According to HSE06, Rb₄I₃BrF₄ (Amm2) has a calculated direct gap Eg,dir of 2.833 eV. At the SevenNet-0 (machine-learned potential) level, InCu₂Sn₄ (R-3m) shows a compression modulus of 47 GPa.